DFT results

the gas-phase dissociation RuFCl⁺ → RuCl + F⁺ by ωB97M-V//ωB97X-D3(BJ) (remark: not checked against measurements) → energy of dissociation at 0 K 12.05 eV
free-standing (001) slab of polar orthorhombic (Pca21) HfO<sub>2</sub> with 6 cation layers, polar axis c, at +3% biaxial strain, bare, faces named by its polarization as cut by r2SCAN+rVV10 (remark: not checked against measurements; the film left that phase as it relaxed, and what it became depends on the search) → ⟨d<sub>M</sub>–O⟩ for μ_2-O at the negative polar surface 1.97 Å, average Bader charge of 2-fold cation-coordinated oxygen at the negatively polarized surface -1.21 e, ⟨d<sub>M</sub>–O⟩ for μ_4-O at the negative polar surface 2.24 Å, average Bader charge of 4-fold cation-coordinated oxygen at the negatively polarized surface -1.38 e
the gas-phase dissociation Sr(OH)⁺ → Sr + OH⁺ by ωB97M-V//ωB97X-D3(BJ) (remark: not checked against measurements) → energy of dissociation at 0 K 11.91 eV
InGaZnO<sub>4</sub> in the R3m structure with 25% Lu occupancy of the In positions (dopant density 3.1×10²¹ cm⁻³), crystal with Ga and Zn in separate layers, periodic array of neutral dopants, at the undoped r2SCAN lattice, no spin-orbit coupling by r2SCAN meta-GGA (remark: the same calculation in HSE06 missed its lab check) → calculated change in the gap between the host-like VBM and CBM on doping 0.282 eV
In-Ga-Zn oxide (amorphous, 1:3:2 metal atomic ratio), O atom (bonded to 2 Ga and 1 Zn; to 1 In, 2 Ga and 1 Zn without the defect; 2.85 Å from the defect) at interstitial H (charge -1; as a hydroxyl; nearest metals Ga at 2.4 Å, Zn at 2.5 Å, In at 3.1 Å, Ga at 3.4 Å and Zn at 3.7 Å) by HSE06 on r2SCAN geometries (remark: such values missed their lab check; a learned potential made the glass; it may ionize in a larger cell; metals trap two of the electrons, and in HSE06 such forms are almost never as stable as charge +1) → electric quadrupole coupling constant C_Q of the O-17 nucleus 4.76 MHz
gas-phase dissociation IrCp(CO)2⁺ → Ir(CO)2 + Cp⁺ by ωB97M-V//ωB97X-D3(BJ) (remark: not checked against measurements) → energy of dissociation at 0 K 4.98 eV
Pt (platinum) (Fm-3m), Zr_Pt at the (111) CTB by PBEsol on r2SCAN geometries (remark: not checked against measurements) → segregation energy at the site closest to the fault plane (negative = bound) -0.052 eV, ΔE<sub>seg</sub> (most favorable site near the fault, negative = segregation favored) -0.111 eV
reaction IrI(CO)2(g) + e⁻ → Ir(CO)2⁻(g) + I(g) by r2SCAN-D4//ωB97X-D3(BJ) (remark: not checked against measurements) → reaction threshold energy from thermochemistry at 0 K 0.78 eV
SrTiO<sub>3</sub>/SrHfO<sub>3</sub> superlattice (perovskite structure, (111) orientation), 3 and 1 cation planes in turn, stress-free, space group P-1, pseudocubic axes a ≤ b ≤ c, single domain at 0 K and fixed strain by DFT (PBEsol) (remark: the same calculation in r2SCAN+rVV10 missed its lab check; omits the quantum motion that keeps real SrTiO3 non-polar) → minimum eigenvalue of the total (electronic + ionic) dielectric tensor 134, intermediate principal static dielectric constant 281, largest principal component of the total (electronic + ionic) static dielectric tensor 600
bare (0001) β-Si<sub>3</sub>N<sub>4</sub>, surface Si atom (bonded to 3 N, and to P of the adsorbate; 0.3 Å below the adsorbate-free surface's top heavy atom) beside intact adsorbed PH3, coverage 0.67 per nm² by r2SCAN on r2SCAN+rVV10 geometries (remark: the surface is metastable, as it has a lower form; at best metastable, as a reacted form is lower) → ground-state QTAIM charge of Si 2.93 e, QTAIM charge of Si in the presence of the core hole, including the hole's charge 2.52 e
TiC (titanium carbide) (Fm-3m), brittle cleavage parallel to the (311) crystallographic plane, cut between atomic planes 0.65 Å apart, with C outermost on one side and Ti on the other, reconstructed in a cell of 5.30 × 6.12 Å at 107° by r2SCAN meta-GGA (remark: not checked against measurements; may depend on the slab's thickness; r2SCAN probably overstates the clean faces' magnetism) → relaxed W<sub>sep</sub> (two-surface total, lowest-energy r2SCAN geometry found) 5.44 J m⁻²
methylated amorphous SiO<sub>2</sub> with 2.8 Si-CH<sub>3</sub>/nm² and 1.4 OH/nm² (model of SiOCH), tetrakis(dimethylamido)hafnium adsorbed on a full inhibitor layer of bis(dimethylamino)dimethylsilane (bound by SiMe2(NMe2)2 + H* → SiC4H12N* + C2H7N; 0.7 per nm²), 1.45 nm² cell, gas at 10 Pa by transition-state theory on ωB97M-V//r2SCAN+rVV10 (remark: not checked against measurements; one patch of a glass that a learned potential made; the slab may have a lower form; with estimated vibrations) → log10 θ<sub>eq</sub> of the intact molecule at 250 °C, neglecting reactions -7.2
α-alumina (R-3c), phosphorus at the aluminum position (P<sub>Al</sub>), charge -2, P relaxed off the site, no free-carrier scattering, 1e20 defects/cm³, averaged over directions by r2SCAN + T-matrix and Boltzmann transport (remark: this method missed its lab check on dopants that give free carriers; the defect's scattering is probably a little low) → decrease in the lattice contribution to the thermal conductivity at 300 K 32 %, increase in inverse thermal conductivity at 300 K 12 m K/kW
an O vacancy in amorphous In-Ga-Zn oxide (In:Ga:Zn = 3:1:2), 168-atom sample no. 6 by DD-PBE0 (remark: a learned potential made the glass; not checked against measurements; corrected for the glass's own relaxation) → CTL (+2/0) depth from the CBM, most stable site at each charge -0.05 eV
bare, unpassivated amorphous InGaZnO<sub>4</sub>, Cl atom (bonded to Ga, and to Zn of the surface) of intact adsorbed GaCl3, coverage 0.86 per nm² by PBEsol ΔSCF on r2SCAN+rVV10 geometries (remark: its lab check passed, but had no case like this; one small patch, and a learned potential made the glass; partly dissociated, with a bond stretched by over 18%) → Cl 2p3/2 XPS peak position on a binding-energy scale zeroed at the adsorbate-free surface's vacuum level and calibrated with one measured line 204.35 eV
gas-phase ion-pair formation e⁻ + Ni(CO)2(CNMe) → Ni(CO)(CNMe)⁻ + CO⁺ + e⁻, CNMe: methyl isocyanide by B2GP-PLYP-D3(BJ)//ωB97X-D3(BJ) (remark: not checked against measurements; the double hybrid and the other functionals disagree; spin-contaminated) → reaction threshold energy from thermochemistry at 0 K 15.97 eV